| formula | case | functional | remark | result |
|---|---|---|---|---|
| gaseous La(OH)(OiPr)2 | name: hydroxodiisopropoxolanthanum | G0W0@ωB97X-D3(BJ)//ωB97X-D3(BJ) | not checked against measurements | binding energy of occupied level 19 (counted from the highest, with levels of like energy grouped) 29.5 eV |
| gaseous Ni(vtms)(CO)3 | name: tricarbonyl(vinyltrimethylsilane)nickel | G0W0@ωB97X-D3(BJ)//ωB97X-D3(BJ) | not checked against measurements | binding energy of occupied level 19 (counted from the highest, with levels of like energy grouped) 19.1 eV; binding energy of occupied level 20 (counted from the highest, with levels of like energy grouped) 19.3 eV; binding energy of occupied level 21 (counted from the highest, with levels of like energy grouped) 22.1 eV; binding energy of occupied level 22 (counted from the highest, with levels of like energy grouped) 23.0 eV; binding energy of occupied level 23 (counted from the highest, with levels of like energy grouped) 24.3 eV; binding energy of occupied level 24 (counted from the highest, with levels of like energy grouped) 34.8 eV |
| gaseous CoCp(CO)(SMe2) | name: carbonyl(cyclopentadienyl)(dimethyl sulfide)cobalt | G0W0@ωB97X-D3(BJ)//ωB97X-D3(BJ) | not checked against measurements; a ground state's spin is unsure | binding energy of occupied level 19 (counted from the highest, with levels of like energy grouped) 17.3 eV; binding energy of occupied level 20 (counted from the highest, with levels of like energy grouped) 17.7 eV; binding energy of occupied level 21 (counted from the highest, with levels of like energy grouped) 17.9 eV; binding energy of occupied level 22 (counted from the highest, with levels of like energy grouped) 20.2 eV; binding energy of occupied level 23 (counted from the highest, with levels of like energy grouped) 22.2 eV; binding energy of occupied level 24 (counted from the highest, with levels of like energy grouped) 23.2 eV |
| gaseous ZrCl3(OCH2CF3) | name: trichloro(2,2,2-trifluoroethoxo)zirconium | G0W0@ωB97X-D3(BJ)//ωB97X-D3(BJ) | not checked against measurements | binding energy of occupied level 19 (counted from the highest, with levels of like energy grouped) 25.3 eV; binding energy of occupied level 20 (counted from the highest, with levels of like energy grouped) 31.8 eV; binding energy of occupied level 21 (counted from the highest, with levels of like energy grouped) 38.6 eV; binding energy of occupied level 22 (counted from the highest, with levels of like energy grouped) 38.8 eV; binding energy of occupied level 23 (counted from the highest, with levels of like energy grouped) 39.4 eV |
| gaseous Si(NH2)(NMe2)2 | name: amidobis(dimethylamido)silicon | G0W0@ωB97X-D3(BJ)//ωB97X-D3(BJ) | not checked against measurements | binding energy of occupied level 19 (counted from the highest, with levels of like energy grouped) 20.7 eV; binding energy of occupied level 20 (counted from the highest, with levels of like energy grouped) 22.8 eV; binding energy of occupied level 21 (counted from the highest, with levels of like energy grouped) 26.4 eV; binding energy of occupied level 22 (counted from the highest, with levels of like energy grouped) 27.4 eV; binding energy of occupied level 23 (counted from the highest, with levels of like energy grouped) 27.8 eV |
| gaseous Co(acac)(C4H6) | name: (acetylacetonato)(butadiene)cobalt | G0W0@ωB97X-D3(BJ)//ωB97X-D3(BJ) | not checked against measurements; spin-contaminated | binding energy of occupied level 19 (counted from the highest, with levels of like energy grouped) 13.0 eV; binding energy of occupied level 20 (counted from the highest, with levels of like energy grouped) 13.0 eV; binding energy of occupied level 21 (counted from the highest, with levels of like energy grouped) 13.1 eV; binding energy of occupied level 22 (counted from the highest, with levels of like energy grouped) 13.5 eV; binding energy of occupied level 23 (counted from the highest, with levels of like energy grouped) 13.5 eV; binding energy of occupied level 24 (counted from the highest, with levels of like energy grouped) 14.0 eV |
| gaseous W(tBu)F5 | name: (tert-butyl)pentafluorotungsten | G0W0@ωB97X-D3(BJ)//ωB97X-D3(BJ) | not checked against measurements | binding energy of occupied level 19 (counted from the highest, with levels of like energy grouped) 26.0 eV; binding energy of occupied level 20 (counted from the highest, with levels of like energy grouped) 36.2 eV; binding energy of occupied level 21 (counted from the highest, with levels of like energy grouped) 37.1 eV |
| gaseous CuCl(vtms) | name: chloro(vinyltrimethylsilane)copper | G0W0@ωB97X-D3(BJ)//ωB97X-D3(BJ) | not checked against measurements | binding energy of occupied level 19 (counted from the highest, with levels of like energy grouped) 22.4 eV; binding energy of occupied level 20 (counted from the highest, with levels of like energy grouped) 22.7 eV; binding energy of occupied level 21 (counted from the highest, with levels of like energy grouped) 23.4 eV; binding energy of occupied level 22 (counted from the highest, with levels of like energy grouped) 25.4 eV |
| gaseous SiCpMe2 | name: (cyclopentadienyl)dimethylsilicon | G0W0@ωB97X-D3(BJ)//ωB97X-D3(BJ) | not checked against measurements | binding energy of occupied level 19 (counted from the highest, with levels of like energy grouped) 22.1 eV; binding energy of occupied level 20 (counted from the highest, with levels of like energy grouped) 22.4 eV; binding energy of occupied level 21 (counted from the highest, with levels of like energy grouped) 22.8 eV; binding energy of occupied level 22 (counted from the highest, with levels of like energy grouped) 26.4 eV |
| gaseous ReI4 | name: rhenium tetraiodide | G0W0@ωB97X-D3(BJ)//ωB97X-D3(BJ) | not checked against measurements | binding energy of occupied level 19 (counted from the highest, with levels of like energy grouped) 13.0 eV; binding energy of occupied level 20 (counted from the highest, with levels of like energy grouped) 21.1 eV; binding energy of occupied level 21 (counted from the highest, with levels of like energy grouped) 21.6 eV |
| gaseous Pd(NH2)(hfac) | name: amido(hexafluoroacetylacetonato)palladium | G0W0@ωB97X-D3(BJ)//ωB97X-D3(BJ) | not checked against measurements | binding energy of occupied level 19 (counted from the highest, with levels of like energy grouped) 17.6 eV; binding energy of occupied level 20 (counted from the highest, with levels of like energy grouped) 18.6 eV; binding energy of occupied level 21 (counted from the highest, with levels of like energy grouped) 18.7 eV; binding energy of occupied level 22 (counted from the highest, with levels of like energy grouped) 20.6 eV; binding energy of occupied level 23 (counted from the highest, with levels of like energy grouped) 21.2 eV; binding energy of occupied level 24 (counted from the highest, with levels of like energy grouped) 22.2 eV |
| gaseous Al(EtCp)Me | name: (ethylcyclopentadienyl)(methyl)aluminium | G0W0@ωB97X-D3(BJ)//ωB97X-D3(BJ) | not checked against measurements | binding energy of occupied level 19 (counted from the highest, with levels of like energy grouped) 20.5 eV; binding energy of occupied level 20 (counted from the highest, with levels of like energy grouped) 21.4 eV; binding energy of occupied level 21 (counted from the highest, with levels of like energy grouped) 22.5 eV; binding energy of occupied level 22 (counted from the highest, with levels of like energy grouped) 24.8 eV; binding energy of occupied level 23 (counted from the highest, with levels of like energy grouped) 27.3 eV |
| gaseous BOCl2 | name: dichlorooxoboron | G0W0@ωB97X-D3(BJ)//ωB97X-D3(BJ) | not checked against measurements | binding energy of occupied level 19 (counted from the highest, with levels of like energy grouped) 31.2 eV; binding energy of occupied level 20 (counted from the highest, with levels of like energy grouped) 33.1 eV |
| gaseous TiCl4(thf) | name: tetrachloro(tetrahydrofuran)titanium | G0W0@ωB97X-D3(BJ)//ωB97X-D3(BJ) | not checked against measurements | binding energy of occupied level 19 (counted from the highest, with levels of like energy grouped) 20.7 eV; binding energy of occupied level 20 (counted from the highest, with levels of like energy grouped) 20.7 eV; binding energy of occupied level 21 (counted from the highest, with levels of like energy grouped) 24.4 eV; binding energy of occupied level 22 (counted from the highest, with levels of like energy grouped) 24.6 eV; binding energy of occupied level 23 (counted from the highest, with levels of like energy grouped) 24.9 eV; binding energy of occupied level 24 (counted from the highest, with levels of like energy grouped) 25.9 eV |
| gaseous Ru(EtCp)(CO)2 | name: dicarbonyl(ethylcyclopentadienyl)ruthenium | G0W0@ωB97X-D3(BJ)//ωB97X-D3(BJ) | not checked against measurements | binding energy of occupied level 19 (counted from the highest, with levels of like energy grouped) 15.5 eV; binding energy of occupied level 20 (counted from the highest, with levels of like energy grouped) 15.7 eV; binding energy of occupied level 21 (counted from the highest, with levels of like energy grouped) 15.7 eV; binding energy of occupied level 22 (counted from the highest, with levels of like energy grouped) 17.2 eV; binding energy of occupied level 23 (counted from the highest, with levels of like energy grouped) 18.1 eV; binding energy of occupied level 24 (counted from the highest, with levels of like energy grouped) 18.2 eV |
| gaseous MoO2Cl(OiPr) | name: chloro(isopropoxo)dioxomolybdenum | G0W0@ωB97X-D3(BJ)//ωB97X-D3(BJ) | not checked against measurements | binding energy of occupied level 19 (counted from the highest, with levels of like energy grouped) 24.7 eV; binding energy of occupied level 20 (counted from the highest, with levels of like energy grouped) 25.3 eV; binding energy of occupied level 21 (counted from the highest, with levels of like energy grouped) 28.3 eV; binding energy of occupied level 22 (counted from the highest, with levels of like energy grouped) 31.2 eV |